Calculated properties

Compound  Space group  Case  Functional  Remark  Eb of one added H atom [eV]  Relaxation volume of one H interstitial [Å³]  Δμ_tot of the cell upon incorporation of a single H atom [μB]
tetragonal Ca-Y-Pd compound CaYPd₆  P4/mmm  hydrogen at an interstitial site  DFT-r2SCAN  -  0.48  2.7  0.00
Ru4B5  P63/mmc  interstitial H  DFT-r2SCAN  -  -0.95  3.1  0.00
tetragonal thulium nickel silicide (TmNi₂Si₂)  I4/mmm  hydrogen at an interstitial site  DFT-r2SCAN  4f moments left out  -0.36  2.0  0.00
tetragonal Dy-Mo-Ga compound DyMo₂Ga₄  I4/mmm  hydrogen at an interstitial site  DFT-r2SCAN  4f moments left out  -0.48  3.0  0.00
orthorhombic zirconium tantalum boride (ZrTa₄B₁₀)  Cmmm  hydrogen at an interstitial site  DFT-r2SCAN  -  -2.38  2.8  0.00
rhombohedral terbium scandium phosphide (TbScP₂)  R3̄m  hydrogen at an interstitial site  DFT-r2SCAN  4f moments left out  -0.70  1.2  0.00
MgZrN2  I41/amd  interstitial H  DFT-r2SCAN  -  -1.37  2.3  0.00
tetragonal Tm-Pd-Bi compound Tm₅Pd₂Bi  I4/mcm  hydrogen at an interstitial site  DFT-r2SCAN  4f moments left out  1.10  2.5  0.00